Calculated properties

r2SCAN run on monoclinic CaZrSi2O7 (C2, no. 5), neutral Si vacancy defect, silicon chemical potential at its upper limit finished: energy of formation = 13.6 eV
r2SCAN run on cubic Ta4C3N (Pm-3m, no. 221), neutral Ta vacancy defect, 3c position, (x, y, z) = (0, 0.5, 0.5), tantalum-rich environment finished: energy of formation = 1.5 eV
r²SCAN+rVV10 run on NaSmTe2 (R-3m), neutral Na vacancy, Na-rich finished: energy of formation = 2.9 eV
r2SCAN run on cubic Co3GaC (Pm-3m, no. 221), neutral C vacancy defect, carbon chemical potential at its upper limit finished: energy of formation = 0.1 eV
r2SCAN run on orthorhombic Dy(SeO3)Cl (Pnma, no. 62), neutral Dy vacancy defect, dysprosium chemical potential at its upper limit finished: energy of formation = 14.8 eV
r2SCAN run on Mn7Pd9 (I4/mmm), neutral Mn vacancy, site 2a at 0 0 0, Mn-rich finished: energy of formation = 2.2 eV
r2SCAN run on tetragonal hafnium silicate (HfSiO4) (I41/amd, no. 141), neutral Hf vacancy defect, hafnium chemical potential at its upper limit finished: energy of formation = 20.2 eV
r2SCAN run on G-lanthanum disilicate (P21/c, no. 14), neutral Si vacancy defect, in the silicon-rich limit, 4e position at fractional coordinates 0.41, 0.51, 0.68 finished: energy of formation = 12.5 eV